First-principles data

substitutional C at the N site in an amorphous HfO₂ stack between TiN(001) electrodes, in the electrode's outer plane at interface 1, at a site bonded to 5 Ti, 8.6×10¹³ per cm² by PBEsol (remark: one site in one model; only its sign was checked against measurements) -> Δφ_bn (positive if EWF rises) 0.03 eV